DFT results

Within GW (G0W0@PBE), SiSn (F-43m) (+2% uniaxial strain along [111]) is found to have a computed energy band gap of 0.66 eV.
Within PBE0@PBE, WMoO6 (P2_1/m) ((001) in-plane biaxial strain of +1%) is found to have a computed energy band gap of 3.50 eV.